Computed values

compound  space group  theory  G [GPa]  Young's modulus (Y) [GPa]
NbTaTe4  P1, no. 1  r2SCAN+rVV10  26  64
Cs3PrSb2O6  P-3m1  r2SCAN+rVV10  23  58
SrNaP  F-43m, no. 216  r2SCAN meta-GGA  20  51
Al16Ni7Ti6  Fm-3m, no. 225  r2SCAN meta-GGA  103  250